Calculations on Fe₅Co₂Ni₃ in No. 10 with SCAN yield a calculated E_gap of 0.00 eV.